Relaxed structures from a DFT study of the gas-phase abstraction Co(Me-amd)2 + H → Co(CH3NC(CH2)NCH3)(Me-amd) + H2; Me-amd: N,N'-dimethylacetamidinate

They can include metastable forms and fragments. Learned potentials proposed many of the starting structures.

The reactants' complex (8 C, 1 Co, 19 H and 4 N atoms, quintet), relaxed in ωB97X-D3(BJ):
32
pbc="F F F"
Co 0.041 0.052 -0.017
C -0.019 -2.691 -1.915
H 0.121 -3.308 -1.016
H -0.949 -3.035 -2.406
H 0.82 -2.917 -2.601
N -0.069 -1.301 -1.533
C -0.225 -0.328 -2.425
C -0.372 -0.594 -3.901
H -0.507 0.328 -4.48
H -1.236 -1.254 -4.078
H 0.519 -1.121 -4.276
N -0.23 0.873 -1.862
C -0.382 2.1 -2.606
H -0.353 2.947 -1.905
H 0.427 2.26 -3.344
H -1.346 2.159 -3.146
C 2.716 0.476 1.925
H 2.954 1.468 2.356
H 3.01 -0.287 2.671
H 3.364 0.339 1.047
N 1.337 0.359 1.519
C 0.332 0.481 2.379
C 0.547 0.755 3.845
H 1.155 -0.048 4.29
H -0.398 0.829 4.398
H 1.107 1.694 3.973
N -0.85 0.336 1.794
C -2.104 0.437 2.502
H -2.258 1.43 2.964
H -2.212 -0.325 3.297
H -2.927 0.279 1.791
H -2.012 -2.391 0.764
